Calculated properties

formula; symmetry; system; experiment; theory; remark; result
Mn5Ge3; #229; -; -; PET-OMat-S (machine-learned potential); -; V/N 12.1 Å³ per atom
SrLaAgSe3 (100); #11; d_slab = 22.9 Å; -; WC; -; electron affinity 3.79 eV
α-BaZrP2O8; -; substitutional sulfur impurity at the oxygen site (site 2 of 3), 1 of 32 replaced; -; LDA; doubtful: it includes the strain energy of another functional's geometry; substitution energy E_sub 2.96 eV
Mg2Pd2Pt4B; #139; -; -; TASK; -; calculated band gap 0.00 eV
SrIrZnSn; #160; -; -; r²SCAN; -; V/N 24.1 Å³ per atom
Ni2CuBi4; #11; -; -; PBEsol; -; mean density of states in a window of roughly ±0.4 eV centred on E_F 0.405 states/eV per atom
CrRh; #65; -; -; PBEsol; -; bulk modulus 282 GPa
Au3Ag3Ga; #176; substitutional cadmium impurity at the gallium site, 1 of 4 replaced; -; r²SCAN; -; "a-axis lattice constant 7.659 angstrom; lattice parameter c 4.769 angstrom; mean dopant–neighbour distance over the 12 closest atoms 2.911 angstrom; ΔV_atom/V_atom 0.775 %"
Ag2MnCr2S6; C2/m; (010) surface, 10.2 Å film; -; LDA; doubtful: it includes the strain energy of another functional's geometry; γ_surf 0.85 J m-2
rhombohedral KNbO3; R3m; Pb substituting for K, 1 in 7; -; r2SCAN+rVV10; doubtful: the cell isn't fully relaxed; "calculated largest energy gap near the Fermi level 2.147 eV; calculated HOMO-LUMO energy gap ΔE_HL 0.000 eV"
YSc4GaN6; #10; neutral vacant nitrogen site (site 4 of 4), 24-site supercell, all Δμ = 0 relative to the elemental phases; -; LAK; doubtful: it includes the strain energy of another functional's geometry; defect formation energy 4.38 eV
CaSn2Bi2 (10-11); #166; d_slab = 11.6 Å; -; LDA; doubtful: it includes the strain energy of another functional's geometry; γ_surf 0.84 J m-2
BaLaF5; #15; substitutional potassium impurity at the barium site, 1 of 6 replaced; -; B1WC; -; "calculated largest energy gap near the Fermi level 8.475 eV; calculated HOMO-LUMO energy gap ΔE_HL 0.000 eV; total spin moment m_s of the cell 1 Bohr magnetons; largest atomic spin magnetic moment 0.059 Bohr magnetons"
Pd (0001); #166; d_slab = 20.4 Å; Pd (fcc, Fm-3m): mean surface energy 2.1 J/m²; r²SCAN; -; γ_surf 1.49 J m-2
BeZnSe2 (010); #26; d_slab = 19.8 Å; -; HSE06; -; "mean nearest-neighbor separation 2.289 angstrom; vertical distance between the film's topmost and bottommost nuclei 17.90 angstrom; minimum interatomic distance 2.228 angstrom"
Cs6Li9S2Br13; P1; middle pair; -; PBEsol; -; energy of the pair relative to the two isolated defects -1.954 eV
Co4Pt3; I4/mmm; (101) surface, 7.9 Å film; -; PBEsol; -; "mean density of states in a window of roughly ±0.2 eV centred on E_F 1.241 states/eV per atom; spin polarization around the Fermi energy -56.29 %; largest atomic spin magnetic moment 2.009 Bohr magnetons"
Mg6ZnGa; #38; neutral vacant magnesium site (site 2 of 4), 32-site supercell; -; AM05; -; mean density of states in a window of roughly ±0.4 eV centred on E_F 0.362 states/eV per atom
PdGeSe3; #12; substitutional gallium impurity at the germanium site, 1 of 6 replaced; -; HSE06; -; "calculated largest energy gap near the Fermi level 1.416 eV; calculated HOMO-LUMO energy gap ΔE_HL 0.000 eV"
Pd5Zn; #189; neutral vacant palladium site (next to 10 Pd and 2 Zn), 36-site supercell; -; HSE06; -; mean density of states in a window of roughly ±0.4 eV centred on E_F 0.861 states/eV per atom
FeRh2Ge; -; (100)-cut slab, slab thickness of about 8 Å, indexed in the ordered cell, Fe atoms nearest the surface replaced with Co; -; HSE06; -; "mean density of states in a window of roughly ±0.2 eV centred on E_F 0.336 states/eV per atom; spin polarization around the Fermi energy -27.13 %; largest atomic spin magnetic moment 3.587 Bohr magnetons"
Fe2SN3; #6; -; -; PBEsol; -; bulk modulus 234 GPa
CdZnO2; Pna21; (100) surface, 14.7 Å film; -; HSE06; -; "mean nearest-neighbor separation 1.989 angstrom; vertical distance between the film's topmost and bottommost nuclei 12.91 angstrom; minimum interatomic distance 1.845 angstrom"
WCr3 (110); #225; d_slab = 4.1 Å; -; r²SCAN; -; work function Φ 4.68 eV
Cd7HgS7Se; #160; neutral selenium antisite on the sulfur site (site 3 of 7), 48-site supercell; -; r²SCAN; -; "mean outward displacement of first-shell atoms from the defect site 0.086 angstrom; maximum host-atom displacement Δr_max 0.088 angstrom"
Hf6C5O; #12; -; -; OFR2; -; mean density of states in a window of roughly ±0.4 eV centred on E_F 0.195 states/eV per atom
MgCd2STe2 (010); #8; d_slab = 4.4 Å; -; HISS+SOC; -; calculated band gap 3.48 eV
CsKPb2Bi2; #8; substitutional arsenic impurity at the bismuth site, 1 of 12 replaced; -; PBEsol; doubtful: this method may have relaxed the cell to another structure than the given one; mean density of states in a window of roughly ±0.4 eV centred on E_F 0.294 states/eV per atom
Ca6IrAg5; #12; substitutional platinum impurity at the silver site (next to 8 Ca), 1 of 15 replaced; -; HISS; -; mean density of states in a window of roughly ±0.4 eV centred on E_F 0.399 states/eV per atom
Sc2RuCo; #123; -; -; r2SCAN+rVV10; -; mean density of states in a window of roughly ±0.4 eV centred on E_F 0.558 states/eV per atom
BaCoSO; #11; substitutional strontium impurity at the barium site, 1 of 8 replaced; -; BEEF-vdW; doubtful: it includes the strain energy of another functional's geometry; substitution energy E_sub 0.15 eV
MgIn2; Cm; (010) surface, 5.0 Å film; -; r²SCAN; -; "mean nearest-neighbor separation 3.035 angstrom; vertical distance between the film's topmost and bottommost nuclei 3.479 angstrom; minimum interatomic distance 3.014 angstrom"